Simulation summary

| Crystal | Case | Theory | Remark | Result |
|---|---|---|---|---|
| nitrogen diffusing along a symmetric Σ3 (112)[1-10] tilt boundary in FCC rhodium | - | RPBE | the same calculation in r2SCAN missed its lab check | segregation energy relative to the most stable site in bulk Rh (negative = favourable) -0.65 eV |
| borophosphosilicate glass with three B and two P to 14 Si (modelled as Si28B6P4O75) | reaction B-O + CH3OH → B-OCH3 + H-O of one molecule with one B-O bond, at one 1.36 Å bond picked as typical, with the attacked B bonded to 3 O, and the leaving O to 1 B and 1 Si at an angle of 139° to the bond | r²SCAN+rVV10 | not checked against measurements; the glass is a bond-switching model; other bonds change too | energy of the unreacted molecule adjacent to the bond vs. the isolated molecule and guest-free glass -0.51 eV |